Calculated properties

Formula, System, Theory, Remark, Result
"H loss from cyclo[C(CH₂CH₃)CH(O)CHCHCHCH]* to the surface, giving cyclo[C(CH₂CH₂)CH(O)CHCHCHCH]* + H*, on Ru(101̄1)", -, RPBE//rev-vdW-DF2, not checked against measurements, "reaction energy relative to isolated adsorbed species, without coadsorbate interactions 0.04 eV"
"Si(100)-(2×1), with one Cl on each dimer atom", "reaction Cl* + SiH3Cl → H* + SiH2Cl2, 1.18 nm² cell", r2SCAN+rVV10, not checked against measurements, energy change of reaction from isolated reactants to adsorbed products -0.36 eV; energy of the separated products relative to the separated reactants -0.10 eV; product desorption energy 0.26 eV
surface reaction CH₂CO_ads → CHCO_ads + H_ads on single-crystal Ni(111), -, optB88-vdW//rev-vdW-DF2, not checked against measurements, "reaction energy relative to isolated adsorbed species, without coadsorbate interactions -0.33 eV"
the reaction Rh(C2H4)2(acac)* → Rh(CH3C(O)CHC(CH2)O)(C2H4)2* + H* on Rh(211), acac: acetylacetonate, r2SCAN+rVV10//rev-vdW-DF2, this method puts whole depositions too far uphill; the slab's lower magnetic state isn't used, "reaction energy relative to isolated adsorbed species, without coadsorbate interactions -1.52 eV"
formation of SiIN(C(CH₃)(NCH₃))(CH₃)* and I* from SiI₂N(C(CH₃)(NCH₃))(CH₃)* on the Si-terminated (011) facet of RhSi in the MnP structure (indexed with b < a < c), -, rev-vdW-DF2, not checked against measurements, "reaction energy relative to isolated adsorbed species, without coadsorbate interactions -0.64 eV"
"fluorinated anatase TiO2(001), with 4.7 terminal F per nm²", "etch step *TiF + *O + HF(g) + H2O(g) → *TiF-F + *O-H + H2O(g) (HF splitting its H-F bond over TiF and O, with H2O as the proton's relay), simulation cell with a 1.28 nm² cross-section parallel to the surface", HSE06-D3(BJ)//r2SCAN+rVV10, not checked against measurements, "net reaction energy including product desorption, relative to the separated reactants -0.80 eV; energy of reaction from the isolated reactants to the adsorbed products, without desorption -1.49 eV; desorption energy (E_des) of the gas-phase product 0.70 eV"
α-cristobalite SiO2(101) with 4.9 single silanols per nm², "etch step (*O)Si(CH3)3 + HF(g) + NH3(g) → *OH + NH3(g) + SiF(CH3)3(g) (HF breaking the last Si-O back bond, with NH3 as the proton's relay), 1.63 nm² cell", rev-vdW-DF2//r2SCAN+rVV10, not checked against measurements; other bonds change too, energy of the separated products relative to the separated reactants -0.03 eV; ΔE_rxn from isolated reactants to adsorbed products (before desorption) -1.14 eV; energy required to desorb both gaseous products 1.11 eV
adsorbate-free In₂O₃(111) (bixbyite), "ligand transfer O* + BF3 → O-BF2* + F*, which hands F to a top In atom (originally bonded to 5 O), simulation cell with a 1.78 nm² cross-section parallel to the surface", ωB97M-V//r2SCAN+rVV10, not checked against measurements; the ligand ends on another atom, E(product) − E(separated reactants) -1.72 eV
Ge(001)-(2×1):H at an in-plane strain of −1.5%, "reaction H* + H* → H2(g) (recombinative desorption; both atoms leave one Ge atom) with both atoms from the first of two neighbouring top atoms that aren't dimerised (GeH-H and GeH-H), cell cross-section 2.48 nm² parallel to the surface", r2SCAN+rVV10, not checked against measurements, E_rxn to fully separated products 0.88 eV; pre-desorption reaction energy (to adsorbed products) 1.04 eV
clean (110) surface of molybdenum, "reaction MoO2Cl2 → MoO2Cl* + Cl* at a full inhibitor layer of C6H6 (bound by C6H6 → C6H5* + ½ H2; 2.6 per nm²), cell footprint 1.54 nm²", optB88-vdW//r2SCAN+rVV10, "not checked against measurements; the inhibitors move aside, over an unknown barrier", energy change of reaction from isolated reactants to adsorbed products -2.82 eV
"Br–H bond cleavage in adsorbed HBr on W(110), leaving Br* and H*", -, rev-vdW-DF2, not checked against measurements, "reaction energy relative to isolated adsorbed species, without coadsorbate interactions -2.50 eV"
dissociation of adsorbed CH₃C(CH₂)NC(CH₃)NCCH₂ into adsorbed CH₂C(CH₂)NC(CH₃)NCCH₂ and an adsorbed H atom on Ni-terminated δ-Ni₂Si(100) (axes b < a < c), -, optB88-vdW//rev-vdW-DF2, not checked against measurements, "reaction energy relative to isolated adsorbed species, without coadsorbate interactions 0.34 eV"
clean InAs(110), "reaction Sb (adatom) + As (top layer) → Sb (top layer) + As (adatom) (an adatom's exchange into the top layer), 1.57 nm² cell", r2SCAN+rVV10, not checked against measurements, ΔrE 0.39 eV
clean (111) surface of copper, "reaction BuCHCH2 → C6H11* + H* (by C-H scission; BuCHCH2 = 1-hexene), cell footprint 0.88 nm²", RPBE//r2SCAN+rVV10, not checked against measurements, "energy of the adsorbed products relative to the separated reactants, with surface annealing 1.31 eV"
surface reaction CH₂C(O)CHCO_ads → CHC(O)CHCO_ads + H_ads on single-crystal Co(0001), -, RPBE//rev-vdW-DF2, not checked against measurements, "reaction energy relative to isolated adsorbed species, without coadsorbate interactions 0.43 eV"
CH₃CH₂CH₂* dissociation to CH₃CHCH₂* + H* on the RhAl(110) surface exposing both Al and Rh, -, optB88-vdW//rev-vdW-DF2, not checked against measurements, "reaction energy relative to isolated adsorbed species, without coadsorbate interactions -0.34 eV"
elementary step C₂H₅* → C₂H₄* + H* on the Al-terminated (001) surface of θ-phase CuAl₂ at a preadsorbed N coverage of 10.9 nm⁻², 1.46 nm² of surface per periodic cell, optB88-vdW//rev-vdW-DF2, not checked against measurements; the surface itself rearranges; may include a further rebuilding of the surface, "reaction energy relative to isolated adsorbed species, without coadsorbate interactions 0.90 eV"
"amorphous Si₃N₄ film surface with NH₂ and NH site densities of 4.3 and 4.3 nm⁻², respectively", "reaction N-H* + Hf(NEtMe)4 → N-Hf(NEtMe)3* + HNEtMe (Hf(NEtMe)4 = tetrakis(ethylmethylamido)hafnium), cell footprint 2.33 nm²", r2SCAN+rVV10, not checked against measurements; its edge-sharing tetrahedra may be unusually reactive; one patch of a glass that a learned potential made; the slab has a lower form, "energy change of reaction from isolated reactants to adsorbed products -1.27 eV; energy of the separated products relative to the separated reactants -0.68 eV; reaction energy from the separated reactants to the separated products, with the surface annealed -0.99 eV; product desorption energy 0.59 eV"
splitting of an adsorbed C₂H₆ molecule into 2 CH₃ adspecies on Al/Co-terminated CoAl(110), -, rev-vdW-DF2, not checked against measurements, "reaction energy relative to isolated adsorbed species, without coadsorbate interactions -0.18 eV"
"H loss from cyclo[CH₂CH₂CH₂CHCH]* to the surface, giving cyclo[CH₂CH₂CHCHCH]* + H*, on Ir(111)", -, r2SCAN+rVV10//rev-vdW-DF2, not checked against measurements, "reaction energy relative to isolated adsorbed species, without coadsorbate interactions -0.29 eV"
CH₂NH₂* dissociation to CHNH₂* + H* on the NiAl(110) surface exposing both Al and Ni, -, r2SCAN+rVV10//rev-vdW-DF2, not checked against measurements, "reaction energy relative to isolated adsorbed species, without coadsorbate interactions 0.15 eV"
HfAl₂O₅ (amorphous), "reaction Al-O + NH3 → Al-NH2 + H-O of one molecule with one Al-O bond, for one representative 1.82 Å Al–O bond, attacked Al coordinated by 5 O, leaving O by 3 Al, at 98° and 132° to the breaking bond", rev-vdW-DF2 on r2SCAN+rVV10 geometries, the same calculation in r2SCAN+rVV10 missed its lab check on reaction energies; a learned potential made the glass; other bonds change too; the search is unsure in glasses with a metal; the attacked bond doesn't fully break, "ΔrE relative to the infinitely separated molecule and glass, negative if exoergic 1.80 eV"
reaction TaCp(CO)4* → Ta(CO)4* + (Cp)* on Si-terminated TaSi2(10-12), -, r2SCAN+rVV10//rev-vdW-DF2, this method puts whole depositions too far uphill; the surface itself rearranges, "reaction energy relative to isolated adsorbed species, without coadsorbate interactions -0.62 eV"
formation of SiH₂Cl* and an adsorbed hydrogen atom from SiH₃Cl* on silicon-terminated C49-type TiSi₂(021) (Miller indices for a < c < b), -, r2SCAN+rVV10//rev-vdW-DF2, not checked against measurements, "reaction energy relative to isolated adsorbed species, without coadsorbate interactions -1.17 eV"